Simulation summary

r²SCAN+rVV10 run on 2-atom Sn cluster on the bare TiC(100) surface, lowest flat-lying form finished: minimum Sn-Sn interatomic distance in the cluster = 2.90 Å, min. distance to a surface carbon atom = 2.23 Å, Σq_Bader over the cluster atoms = 0.29 e, net Hirshfeld spin moment of the cluster = 0.0 μ_B, adhesion energy of the cluster to the support, without cluster relaxation energy (positive = attractive) = 4.58 eV
r²SCAN+rVV10 run on Sn_6 cluster adsorbed on Pt(111), lowest flat-lying form finished: minimum Sn-Sn interatomic distance in the cluster = 3.17 Å, min. distance to a surface platinum atom = 2.57 Å, Σq_Bader over the cluster atoms = 3.80 e, net Hirshfeld spin moment of the cluster = 0.0 μ_B, adhesion energy of the cluster to the support, without cluster relaxation energy (positive = attractive) = 19.40 eV
r²SCAN+rVV10 run on Sn6 cluster adsorbed on monolayer MoTe₂, lowest heaped or upright form finished: minimum Sn-Sn interatomic distance in the cluster = 2.87 Å, min. distance to a surface tellurium atom = 3.60 Å, Σq_Bader over the cluster atoms = 0.07 e, net Hirshfeld spin moment of the cluster = 0.0 μ_B, adhesion energy of the cluster to the support, without cluster relaxation energy (positive = attractive) = 0.73 eV